Simulation summary

Q: What does r²SCAN give for FeBe$_3$ in P6$_3$/mmc, #194?
A: The bulk modulus is 149 GPa.

Q: What does DD-r2SCANH with spin-orbit coupling give for LiLuSi$_2$O$_6$ in C2/c, #15?
A: The lowest direct band-to-band transition energy minus band gap in DD-r2SCANH is 0.00 eV.

Task: estimate the r2SCAN with independent particles and HSE06's gap, where absorption reaches 1 per μm result for NaAg(NO$_2$)$_2$ in Fdd2, #43 (gap: HSE06, wavelength: 589, thickness: 500) (remark: by direct transitions alone, 0.15 eV above the indirect gap).
Answer: threshold energy hν for an absorption coefficient of 1 per micron 3.94 eV

Task: estimate the r²SCAN result for MgNiIn$_2$ in Cmcm, #63.
Answer: calculated density 6.78 g/cm^3, signed distance to the hull of all other phases (positive above) 11 meV per atom, cohesion energy 2.97 eV atom⁻¹ and density of states at the Fermi level 0.34 per eV per atom